DFT results

According to r²SCAN, Mg<sub>2</sub>Pt<sub>4</sub>AlGa<sub>3</sub> (space group Fmm2) has a lattice constant a of 8.093 Å, a b of 8.577 Å, a cell length c of 19.21 Å, a mass per unit volume of 10.61 g/cc and an average nearest-neighbor distance of 2.583 Å.
At the GGA-PBEsol level, Zr<sub>3</sub>Co<sub>3</sub>Zn<sub>2</sub>Hg (space group Amm2) (-3% biaxial strain in the (001) plane) shows a lattice constant a of 6.440 Å, a b of 11.62 Å, a cell length c of 7.301 Å, a mass per unit volume of 9.501 g/cc, an average nearest-neighbor distance of 2.521 Å and a distance from zirconium to the closest atom in its first coordination shell of 2.580 Å.
At the r²SCAN level, Ga<sub>4</sub>Al<sub>2</sub>As<sub>3</sub>Sb<sub>3</sub> (space group P3m1) (-1.5% biaxial strain in the (0001) plane) shows a lattice constant a of 4.121 Å, a cell length c of 20.66 Å, a mass per unit volume of 5.042 g/cc, an average nearest-neighbor distance of 2.506 Å, a distance from gallium to the closest atom in its first coordination shell of 2.448 Å and a longest center-to-vertex distance in the Ga coordination polyhedron of 2.650 Å.
At the r²SCAN level, Ba<sub>2</sub>CaNbS<sub>6</sub> (space group C2/m) shows a lattice constant a of 12.36 Å, a b of 6.840 Å, a cell length c of 7.474 Å, a mass per unit volume of 3.851 g/cc, an average nearest-neighbor distance of 2.611 Å and an angle between the a and c axes of the conventional cell of 125.0 °.
At the r²SCAN level, Na<sub>6</sub>FeS<sub>4</sub> (space group P6<sub>3</sub>mc) shows a lattice constant a of 8.879 Å, a cell length c of 6.859 Å, a mass per unit volume of 2.284 g/cc and an average nearest-neighbor distance of 2.578 Å. Experimentally, it has a = 8.95, c = 6.91 Å.
According to HSE, AuRhGeS<sub>4</sub> (space group Imma) (-1.5% biaxial strain in the (100) plane) has a lattice constant a of 7.245 Å, a b of 7.105 Å, a cell length c of 9.814 Å, a mass per unit volume of 6.583 g/cc, an average nearest-neighbor distance of 2.357 Å and a distance from gold to the closest atom in its first coordination shell of 2.393 Å.
According to GGA-PBEsol, Mg2GdAg (space group I4/mmm) has a lattice constant a of 4.933 Å, a cell length c of 7.021 Å, a mass per unit volume of 6.099 g/cc, an average nearest-neighbor distance of 3.027 Å, a distance from gadolinium to the closest atom in its first coordination shell of 3.027 Å and a longest center-to-vertex distance in the Gd coordination polyhedron of 3.027 Å.
At the r²SCAN level, cobalt digermanide (CoGe<sub>2</sub>) (space group Cmce) (+2% uniaxial strain along [100]) shows a lattice constant a of 11.00 Å, a b of 5.570 Å, a cell length c of 5.576 Å, a mass per unit volume of 7.937 g/cc, an average nearest-neighbor distance of 2.453 Å and a distance from cobalt to the closest atom in its first coordination shell of 2.450 Å. When unstrained CoGe2 (face-centered orthorhombic) is measured, the density is 7.5 g/cm³.